[r2SCAN+D3(BJ)-ATM] HfSn2S3Se3 (space group R3): formation energy from the elements = -0.85 eV atom⁻¹
[r²SCAN] NiTi (space group Pnma): formation energy from the elements = -0.41 eV atom⁻¹ [measured: NiTi (CsCl type, Pm-3m): formation enthalpy = -15.9 kcal/mol (298 K)]
[r2SCAN+D3(BJ)] SnHfGe2O7 (space group C2): formation energy from the elements = -2.24 eV atom⁻¹
[GGA-PBEsol] post-perovskite MgGeO3 (space group Cmcm): formation energy from the elements = -2.11 eV atom⁻¹ [measured: MgGeO3 (phase not stated): formation enthalpy = -1208.3 kJ/mol (298 K)]
[HSE] Ru2Ni3Al5 (space group Cmmm) (remark: doubtful: it includes the strain energy of another functional's geometry): formation energy from the elements = -0.81 eV atom⁻¹
[PET-MAD-S 1.6 (machine-learned potential)] YScGa (space group Pnma): formation energy from the elements = -0.62 eV atom⁻¹
[HSE] La2PSe (space group C2/c) (remark: doubtful: it includes the strain energy of another functional's geometry): formation energy from the elements = -2.08 eV atom⁻¹
[LDA] SnGe2Se2Te (space group Cmc21) (remark: doubtful: it includes the strain energy of another functional's geometry): formation energy from the elements = -0.16 eV atom⁻¹
[mBEEF] Ca4SnP (space group P4/mmm) (remark: doubtful: it includes the strain energy of another functional's geometry): formation energy from the elements = -0.79 eV atom⁻¹
[HSE] Ba4Cu3 (space group C2/m): formation energy from the elements = 0.03 eV atom⁻¹
[r2SCAN+rVV10] Ag2GaBS4 (space group I-4): formation energy from the elements = -0.54 eV atom⁻¹
[HSE] Fe2TlS2 (space group I4/mmm) (remark: doubtful: it includes the strain energy of another functional's geometry): formation energy from the elements = 0.16 eV atom⁻¹
[SG4] Ba2PtPd (space group P21/m): formation energy from the elements = -0.54 eV atom⁻¹
[GGA-PBEsol] Ce4B3C5 (space group Pmm2): formation energy from the elements = -0.32 eV atom⁻¹
[MS1] Y2CF2 (space group P-3m1) (remark: doubtful: it includes the strain energy of another functional's geometry): formation energy from the elements = -2.51 eV atom⁻¹
[BLYP] Zr4NbGa3 (space group I4/mcm) (remark: doubtful: it includes the strain energy of another functional's geometry): formation energy from the elements = -0.40 eV atom⁻¹